Computed values

| Formula | Space group | Theory | Shear modulus [GPa] | Modulus of elasticity in tension [GPa] | measured |
|---|---|---|---|---|---|
| RbLiNb2O4 | P-3m1 | DFT-r2SCAN | 98 | 242 | - |
| NiRh3Si4 | R3 | DFT-r2SCAN | 87 | 233 | - |
| ZrHf2C2N | P4/nmm, No. 129 | DFT-r2SCAN | 193 | 461 | - |
| Mg2Sr6Sb2Te5 | P-3m1, No. 164 | r2SCAN+rVV10 | 24 | 61 | - |
| Sc2Ba3Te2O12 | Pn-3m, No. 224 | DFT-r2SCAN | 97 | 240 | - |
| GaHfN2 | P3m1 | DFT-r2SCAN | 68 | 181 | - |
| Ir4Ca3Ge13 | Pm-3n, No. 223 | DFT-r2SCAN | 61 | 154 | - |
| Ga8Pd3Sm3 | Immm, No. 71 | DFT-r2SCAN | 56 | 141 | - |
| Lu2Ca5O8 | Immm, No. 71 | DFT-r2SCAN | 77 | 189 | - |
| Ni11Ge3Si3 | Pmn21 | DFT-r2SCAN | 60 | 164 | - |
| CrGdAs30Te16Se32 | Cm, No. 8 | r2SCAN+rVV10 | 19 | 46 | - |
| germanium(IV) sulfide | P-3m1, No. 164 | r2SCAN+rVV10 | 26 | 65 | GeS2 (amorphous): shear modulus 6.06 GPa (glass, listed for glass transition range), Young's modulus 20 GPa |